Calculated properties

the gas-phase protonolysis TS for WBr5 + H2O2 → W(OOH)Br4 + HBr (on the doublet potential energy surface) was studied in ωB97X-D3(BJ), where its W-Br distance (breaking bond) equals 2.75 Å, its W-Br Mayer bond order (breaking bond) equals 0.52, its H-O distance (breaking bond) equals 1.43 Å, its H-O Mayer bond order (breaking bond) equals 0.20, its W-O distance (forming bond) equals 2.00 Å and its W–O Mayer bond order (forming bond) equals 0.90.